Simulation summary

Q: What does r²SCAN on HSE06 geometries give for Li(Al) in AlN (charge 0, spin 1, about Cs symmetry, nucleus: Al with 4 N at 1.87 to 1.89 Å, 1.89 Å from the atom with the most spin, mean of 2 alike) (remark: the sign means little, as η is near 1)?
A: The quadrupole coupling eQVzz/h of ²⁷Al is -3.47 MHz.